Simulation summary

- hydroxylated wurtzite ZnO(0001), with 5.6 bridging OH per nm², reaction O-H* + Ti(OiPr)4 → O-Ti(OiPr)3* + iPrOH (first ligand exchange), 1.08 nm² cell: ωB97M-V//r2SCAN+rVV10 (remark: r2SCAN+rVV10 missed its lab check on barriers; the polar slab has an unscreened field) overall reaction barrier, maximum energy rise from any state to a subsequent state, including product desorption 0.89 eV
- Ni3Al in Pm-3m, randomly placed Al vacancies, 2.9 per 100 lattice sites, or 12% of the Al sites, begun with parallel moments: GGA-PBEsol typical nearest-neighbour Al–Al separation 3.47 Å, typical interatomic distance from aluminum to the closest nickel atom 2.46 Å, typical nearest-neighbour Ni–Ni separation 2.47 Å